First-principles data

At the r2SCAN + dilute-defect thermodynamics level, Lu_Al antisite paired with an Al interstitial in cubic Al3Lu in #221 (energetically most favorable configuration among those sampled) (remark: not checked against measurements) shows an effective (Arrhenius) formation energy at 300 °C (stoichiometric crystal) of 3.69 eV, an effective (Arrhenius) formation energy at 300 °C (0.2 at.% excess Al) of 4.99 eV and an effective (Arrhenius) formation energy at 300 °C (0.2 at.% excess Lu) of 2.00 eV.

At the RPBE + dilute-defect thermodynamics level, interstitial Si in OsSi in Pm-3m (in an open site, not as a dumbbell, lowest such form found) (remark: not checked against measurements; uses lower magnetic states in which it wasn't relaxed) shows an effective (Arrhenius) formation energy at 300 °C (stoichiometric crystal) of 6.07 eV, an effective (Arrhenius) formation energy at 300 °C (0.2 at.% excess Os) of 7.04 eV and an effective (Arrhenius) formation energy at 300 °C (0.2 at.% excess Si) of 5.11 eV.

According to PBEsol + dilute-defect thermodynamics, Sc_Al antisite paired with an Al interstitial in cubic Al3Sc (scandium trialuminide) in #221 (energetically most favorable configuration among those sampled) (remark: not checked against measurements) has an effective (Arrhenius) formation energy at 300 °C (stoichiometric crystal) of 4.28 eV, an effective (Arrhenius) formation energy at 300 °C (0.2 at.% excess Al) of 5.56 eV and an effective (Arrhenius) formation energy at 300 °C (0.2 at.% excess Sc) of 3.04 eV.

According to RPBE + dilute-defect thermodynamics, an Al_i center in cubic NiAl (nickel monoaluminide) in #221 (Al-Al dumbbell on the Al site, approximately along ⟨01-1⟩) (remark: not checked against measurements) has an effective (Arrhenius) formation energy at 300 °C (stoichiometric crystal) of 5.22 eV, an effective (Arrhenius) formation energy at 300 °C (0.2 at.% excess Al) of 4.61 eV and an effective (Arrhenius) formation energy at 300 °C (0.2 at.% excess Ni) of 5.53 eV.

According to r2SCAN + dilute-defect thermodynamics, Si_Co antisite paired with an Co interstitial in cubic CoSi2 (cobalt disilicide) in #225 (energetically most favorable configuration among those sampled) (remark: not checked against measurements) has an effective (Arrhenius) formation energy at 300 °C (stoichiometric crystal) of 1.45 eV, an effective (Arrhenius) formation energy at 300 °C (0.2 at.% excess Co) of 1.76 eV and an effective (Arrhenius) formation energy at 300 °C (0.2 at.% excess Si) of 1.26 eV.

According to r2SCAN + dilute-defect thermodynamics, an Al_Sc center in cubic Al2Sc in #227 (remark: not checked against measurements) has an effective (Arrhenius) formation energy at 300 °C (stoichiometric crystal) of 1.59 eV, an effective (Arrhenius) formation energy at 300 °C (0.2 at.% excess Al) of 0.00 eV and an effective (Arrhenius) formation energy at 300 °C (0.2 at.% excess Sc) of 3.18 eV.

According to r2SCAN + dilute-defect thermodynamics, a V_Si center in tetragonal Mo5Si3 (pentamolybdenum trisilicide) in #140 (Wyckoff position of multiplicity 8, site symmetry m.2m) (remark: this method missed its lab check on diffusion in compounds) has an effective (Arrhenius) formation energy at 300 °C (stoichiometric crystal) of 2.12 eV, an effective (Arrhenius) formation energy at 300 °C (0.2 at.% excess Mo) of 1.41 eV and an effective (Arrhenius) formation energy at 300 °C (0.2 at.% excess Si) of 3.18 eV.

At the PBEsol + dilute-defect thermodynamics level, an Al_i center in orthorhombic Al3Ni in #62 (most favourable hollow-site position identified, excluding dumbbell configurations) (remark: not checked against measurements) shows an effective (Arrhenius) formation energy at 300 °C (stoichiometric crystal) of 2.41 eV, an effective (Arrhenius) formation energy at 300 °C (0.2 at.% excess Al) of 2.06 eV and an effective (Arrhenius) formation energy at 300 °C (0.2 at.% excess Ni) of 2.68 eV.